Calculated properties

* SiO₂(101) (α-cristobalite) with 4.9 F nm⁻², ligand transfer F* + Hhfac → hfac* + HF, which hands hfac to a top Si atom (originally bonded to 3 O and 1 F), surface area of 1.63 nm² per cell: ωB97M-V//r²SCAN+rVV10 (remark: not checked against measurements) adsorption energy before reaction (negative if bound) -0.52 eV, reaction energy (from the separated reactants to the separated products) 0.67 eV, reaction energy (from the separated reactants to the adsorbed products, before desorption) 0.61 eV, desorption energy of the gaseous product 0.05 eV, reaction energy (from the separated reactants to the separated products, in the surface's lowest form found) 0.48 eV
* (111)-oriented silicon with H termination (1 H per surface Si), reaction Si-H* + SiH2(NEt2)2 → Si-SiH2(NEt2)* + HNEt2 (ligand exchange on a hydrogen-ended surface), in-plane supercell area of 1.15 nm²: HSE06-D3(BJ)//r²SCAN+rVV10 with a ωB97M-V cluster correction (remark: not checked against measurements) adsorption energy before reaction (negative if bound) -0.69 eV, reaction energy (from the separated reactants to the separated products) 0.20 eV, reaction energy (from the separated reactants to the adsorbed products, before desorption) -0.19 eV, desorption energy of the gaseous product 0.40 eV